Computed values

Calculations on Sc2SnGeSb2Te8 (No. 6) with LAK (remark: doubtful: it includes the strain energy of another functional's geometry) yield a formation energy referenced to the R3m phases of ScSnSbTe4 and ScGeSbTe4 of 1.204 meV/atom.